Calculations on Sr<sub>4</sub>Al<sub>5</sub>Ga [Amm2] with AM05 (remark: doubtful: it includes the strain energy of another functional's geometry) yield a mixing enthalpy with respect to Cmcm Sr<sub>2</sub>Ga<sub>3</sub> and Cmcm Sr<sub>2</sub>Al<sub>3</sub> of 3.465 meV atom⁻¹.